First-principles data

Within r²SCAN, tetragonal H4 Li4 Rh1 (space group I4/m) is found to have a formation energy of -0.46 eV per atom.